DFT results

Ta$_2$Fe$_3$Co(10$\bar{1}$0) surface [P6$_3$/mmc], film thickness 12.2 Å by r2SCAN meta-GGA => mean nearest-neighbor separation 2.503 Å, vertical distance between the film's topmost and bottommost nuclei 11.31 Å, shortest nearest-neighbor distance 2.323 Å
SrZnBiH(11$\bar{2}$0) surface [P3m1], film thickness 11.2 Å by r2SCAN meta-GGA => surface formation energy 0.58 J/m2
barium thioaluminate [P4/nbm] by r2SCAN meta-GGA => conduction-band effective mass 0.63 m0
Mg2CdY3PtCu2 [Amm2] by rSCAN => density of electronic states g(E) within roughly 0.4 eV on either side of the Fermi level 0.806 states/eV per atom
MoPtPdNi [P4mm], (110) surface, 3.8 Å film by DFT (PBEsol) => surface formation energy 2.47 J/m2
RbClF(001) surface [I4/mmm], film thickness 9.2 Å by vdW-DF-cx => surface formation energy 0.33 J/m2
MgSc$_2$In [Fm$\bar{3}$m], Ca on the Mg site, 1 in every 8 substituted by PET-OMat-S (machine-learned potential) => ΔE$_{sub}$ 0.99 eV
Hf4SiN3 [P63/mmc], neutral C interstitial, 48-atom cell by v2-sregTM => density of electronic states g(E) within roughly 0.4 eV on either side of the Fermi level 0.309 states/eV per atom
HfPdGe [P6$_3$mc], neutral antisite Ge on the Pd sublattice, supercell size: 36 atoms, reference: pure elements by DFT (PBEsol) => ΔE$_f$ 2.17 eV
CoNi$_5$ [P4/mmm] by r2SCAN meta-GGA => density of electronic states g(E) within roughly 0.2 eV on either side of the Fermi level 1.082 states/eV per atom, DOS spin polarization near E$_F$ -73.67 %, largest local spin magnetic moment μ$_{spin}$ 1.916 μ_B
AmCl3 [P63/m] by MVS => largest local spin magnetic moment μ$_{spin}$ 5.947 μ_B
Mg$_2$Cd$_2$S$_3$Se [Cmmm], neutral S monovacancy (next to 4 Cd and 2 Mg), 32-atom supercell by PBEsol0 => theoretical max. energy gap near E$_F$ 1.629 eV, theoretical energy gap between occupied and unoccupied states 1.629 eV
TiTa$_2$W$_5$ [I4/mmm], neutral Ti monovacancy, supercell size: 32 atoms, reference: pure elements by HSE06 hybrid DFT (remark: doubtful: it includes the strain energy of another functional's geometry) => ΔE$_f$ 4.43 eV
IrRh2CoAl4 [R-3m], (11-20) surface, 8.3 Å film by DFT (PBEsol) => theoretical band gap 0.00 eV
TiV$_5$(110) surface [C2/m], film thickness 10.9 Å by DFT (PBEsol) => surface formation energy 2.67 J/m2
Pd$_2$Al [Pnma], Sb on the Pd site (site 2 of 2), 1 in every 16 substituted by HISS => density of electronic states g(E) within roughly 0.4 eV on either side of the Fermi level 0.177 states/eV per atom